Computed values

We ran r²SCAN on Li2PdSn (F-43m) and found that its density is 6.24 g/cc, its energy relative to the most stable decomposition products is -28 meV atom⁻¹, its E_coh is 3.22 eV atom⁻¹ and its DOS at E_F is 0.33 per eV per atom.
When NiMo2O7 (P-1, triclinic) is calculated with r2SCAN+U+rVV10, the density is 5.40 g/cc and the energy relative to the most stable decomposition products is 41 meV atom⁻¹.
We ran r²SCAN on AlSi4C4N (Cmc21, orthorhombic) and found that its density is 3.23 g/cc, its energy relative to the most stable decomposition products is 27 meV atom⁻¹ and its E_coh is 6.29 eV atom⁻¹.
When InRe3N6 (P-62m, hexagonal) is calculated with r²SCAN, the density is 10.57 g/cc, the energy relative to the most stable decomposition products is 23 meV atom⁻¹ and the E_coh is 5.51 eV atom⁻¹.